{"formula": "hafnium orthosilicate (HfSiO4)", "sg": "#141", "case": "Mn on the Hf site (Mn(Hf)), charge -2, spin 5/2, about D2d symmetry, nucleus: Si with 4 O at 1.60 to 1.64 Å, 3.0 Å from the atom with the most spin, mean of 2 alike", "xc": "PBEsol on HSE06 geometries", "remark": "the isotropic part lacks core polarization", "Fermi-contact hyperfine coupling a for silicon-29 [MHz]": 0.23, "axial spin-dipolar term b of the ²⁹Si A-tensor (A∥ = a_iso + 2b) [MHz]": -0.53}
{"formula": "4H-silicon carbide", "case": "S-vacancy pair (S(C)–V(C)), 4H polytype, charge +1, spin 1/2, on the hexagonal site of C and the quasi-cubic site of C, about Cs symmetry, nucleus: Si with 2 C at 2.01 Å, 1 Si at 2.33 Å and 1 S at 2.44 Å, 2.66 Å from the atom with the most spin", "xc": "HSE06 hybrid DFT", "remark": "the isotropic part lacks core polarization", "Fermi-contact hyperfine coupling a for silicon-29 [MHz]": 63.3, "axial spin-dipolar term b of the ²⁹Si A-tensor (A∥ = a_iso + 2b) [MHz]": -7.58}
{"formula": "silicon (Si)", "case": "Sb-Te pair (Sb(Si)–Te(Si)), charge 0, spin 1/2, about C3v symmetry, nucleus: Si with 4 Si at 2.36 Å, 4.48 Å from the atom with the most spin, mean of 3 alike", "xc": "r2SCAN on HSE06 geometries", "remark": "the cell is far too small for this state; the isotropic part lacks core polarization", "Fermi-contact hyperfine coupling a for silicon-29 [MHz]": -15.1, "axial spin-dipolar term b of the ²⁹Si A-tensor (A∥ = a_iso + 2b) [MHz]": -0.16}
{"formula": "Si2N2O", "sg": "Cmc21", "case": "Al on Si's site next to Al on Si's site, charge 0, spin 1, about C1 symmetry, nucleus: Si with 1 O at 1.61 Å and 3 N at 1.70 to 1.76 Å, 4.35 Å from the atom with the most spin", "xc": "r2SCAN on HSE06 geometries", "remark": "the isotropic part lacks core polarization", "Fermi-contact hyperfine coupling a for silicon-29 [MHz]": 11.5, "axial spin-dipolar term b of the ²⁹Si A-tensor (A∥ = a_iso + 2b) [MHz]": -0.16}
{"formula": "zircon-type ZrSiO4", "case": "F-vacancy pair (F(O)–V(Si)), charge 0, spin 1/2, about Cs symmetry, nucleus: Si with 4 O at 1.62 to 1.63 Å, 3.38 Å from the atom with the most spin", "xc": "PBEsol on HSE06 geometries", "remark": "the isotropic part lacks core polarization", "Fermi-contact hyperfine coupling a for silicon-29 [MHz]": 0.40, "axial spin-dipolar term b of the ²⁹Si A-tensor (A∥ = a_iso + 2b) [MHz]": -0.35}
{"formula": "α-quartz SiO2", "sg": "P3221", "case": "Al on Si's site next to interstitial K, charge +1, spin 1/2, about C1 symmetry, nucleus: Si with 4 O at 1.59 to 1.67 Å, 1.67 Å from the atom with the most spin", "xc": "r2SCAN on HSE06 geometries", "remark": "HSE06, which gave the structure, may spread the hole too far; the isotropic part lacks core polarization", "Fermi-contact hyperfine coupling a for silicon-29 [MHz]": 21.9, "axial spin-dipolar term b of the ²⁹Si A-tensor (A∥ = a_iso + 2b) [MHz]": -0.59}
{"formula": "zinc-blende SiGe", "sg": "#216", "case": "Pt on the Si site (Pt(Si)), an ordered alloy, charge +1, spin 1/2, about C3v symmetry, nucleus: Si with 4 Ge at 2.39 to 2.41 Å, 4.02 Å from the atom with the most spin, mean of 3 alike", "xc": "DD-PBE0 on HSE06 geometries", "remark": "sensitive to the k-mesh; the isotropic part lacks core polarization", "Fermi-contact hyperfine coupling a for silicon-29 [MHz]": -23.6, "axial spin-dipolar term b of the ²⁹Si A-tensor (A∥ = a_iso + 2b) [MHz]": -4.93}
{"formula": "beta-silicon nitride", "sg": "#176", "case": "Se on the N site (Se(N)), charge -2, spin 1/2, on the N site with 3 Si at a mean 1.74 Å, about C1 symmetry, nucleus: Si with 3 N at 1.79 to 1.86 Å, 1 Se at 2.36 Å and 1 Si at 2.45 Å, 2.99 Å from the atom with the most spin", "xc": "DD-PBE0 on HSE06 geometries", "remark": "this charge is never the stable one; the isotropic part lacks core polarization", "Fermi-contact hyperfine coupling a for silicon-29 [MHz]": -127, "axial spin-dipolar term b of the ²⁹Si A-tensor (A∥ = a_iso + 2b) [MHz]": -10.0}